DFT results

Within transition-state theory on optB88-vdW//r2SCAN+rVV10, H2 adsorbed on methylated amorphous SiO2 (a model of SiOCH), with 2.8 Si-CH3 and 1.4 OH per nm², carrying the product of O-H* + Mo(C6H6)2 → O-Mo(C6H6)(C6H6·H)* (1.45 nm² of surface per supercell) (remark: not checked against measurements; one patch of a glass that a learned potential made; the slab may have a lower form) is found to have a log10 of the first-order rate constant for molecular desorption in s⁻¹ at 150 °C of 12.6, a log10 of the first-order rate constant for molecular desorption in s⁻¹ at 250 °C of 12.6, a log10 of the first-order rate constant for molecular desorption in s⁻¹ at 350 °C of 12.6 and a log10 of the first-order rate constant for molecular desorption in s⁻¹ at 450 °C of 12.5.
Within transition-state theory on HSE06-D3(BJ)//r2SCAN+rVV10, MoCl5 adsorbed on a full inhibitor layer of 3-hexyne (bound by hexyne + H* → C6H11*; 2.8 per nm²), less one molecule per cell, on wz-CoO(0001) with 5.7 bridging OH nm⁻², as a model of the native oxide on cobalt (1.40 nm² of surface per supercell) (remark: not checked against measurements; with estimated vibrations) is found to have an Arrhenius activation energy of molecular desorption at 400 °C of 2.42 eV, a log10 of the first-order rate constant for molecular desorption in s⁻¹ at 250 °C of -5.6, a log10 of the first-order rate constant for molecular desorption in s⁻¹ at 400 °C of -0.4 and a log10 of the first-order rate constant for molecular desorption in s⁻¹ at 550 °C of 2.9.
The reaction [C6H6N]* + ZrCp(NMe2)3 → NMe2* + [C6H6N]Zr(C5H5)(NMe2)2 (ZrCp(NMe2)3 = (cyclopentadienyl)tris(dimethylamido)zirconium) at a full inhibitor layer of aniline (bound by aniline → C6H6N* + ½ H2; 4.5 per nm²) on pristine TiN(100) (A = 1.78 nm², P = 10 Pa) was studied in transition-state theory on rev-vdW-DF2//r2SCAN+rVV10 (remark: not checked against measurements; from a constrained structure, not a true saddle; its electronic state is in doubt; with estimated vibrations), where its log10 of the forward rate constant from the adsorbed state (s⁻¹) at 250 °C equals -48.4.
Bis(ethylcyclopentadienyl)ruthenium adsorbed on a full inhibitor layer of 1-octanethiol (bound by OctSH → C8H17S* + ½ H2; 5.7 per nm²) on clean ruthenium (0001) surface (1.57 nm² of surface per supercell) was studied in optB88-vdW//r2SCAN+rVV10 (remark: not checked against measurements), where its molecular adsorption energy (negative if bound) equals -0.61 eV.